FeNb2 in P-3m1 by r2SCAN (remark: doubtful: a missing or small moment may come from starting with too little spin, or none) => average volume per atom 15.3 Å^3/atom
ordered In0.125Ga0.375Al0.5As in R3m by MACE-MPA-0 (machine-learned potential) => average volume per atom 24.2 Å^3/atom